First-principles data

At the HSE06-D3(BJ)//r2SCAN+rVV10 level, the reaction O-H* + SiH4 → O-SiH3* + H2 on non-crystalline SiO2 with 4.1 surface OH groups per square nanometer (1.45 nm² supercell) (remark: not checked against measurements; one patch of a glass that a learned potential made; the slab has a lower form) shows an adsorbed-product state energy with respect to the isolated reactants of -0.84 eV, a reaction energy from the separated reactants to the separated products of -0.80 eV and a reaction energy for desorption of the gaseous product of 0.05 eV.
At the GGA-PBEsol level, Al,Ge-codoped polar orthorhombic (Pca2_1) HfO2 with Al on 12.5% and Ge on 6.25% of the cation sites and compensating vacancies on 3.12% of the O sites (fully relaxed Hf26Al4Ge2O62 supercell, one special quasi-random structure) (remark: the polar phase is strongly distorted; the cell is held, and may deform if free) shows an orientationally averaged static dielectric constant, clamped cell of 28.3, a κ along the long axis a (static, fixed strain) of 28.5, a strain-clamped static dielectric constant ε_bb of 30.6 and an ε_33^S (static, polar axis c) of 26.0.